DFT results

We ran MACE-MPA-0 (machine-learned potential) on In$_3$Pt$_2$ intermetallic [C2/m, no. 12] and found that its V/N is 20.7 Å³/atom.
We ran AM05 on SrIrRhS6 [P312] and found that its V/N is 20.1 Å³/atom.
When Al3NPAs [Imm2] (-1% uniaxial strain along [010]) is calculated with PBEsol, the V/N is 17.0 Å³/atom.
When indium titanium carbide (InTi$_2$C) [R3m, no. 160] is calculated with HSE06, the V/N is 14.9 Å³/atom.